First-principles data

rev-vdW-DF2 run on Rh(acac)3 adsorbed on Rh(211), acac: acetylacetonate finished: ΔZPE_ads = -0.05 eV, net charge of the adsorbed species by Bader analysis = -0.07 e, work function shift on adsorption at 1 adsorbate per 1.78 nm² = -1.33 eV, harmonic ν_max of the adsorbate = 3116 1/cm
r2SCAN on HSE06 geometries run on monoclinic HfO2 (space group P21/c), W on Hf's site, charge 0, spin 1, about C1 symmetry, nucleus: Hf with 7 O at 2.04 to 2.25 Å, 3.4 Å from the atom with the most spin finished: Voronoi spin population of the atom = 0.005 electrons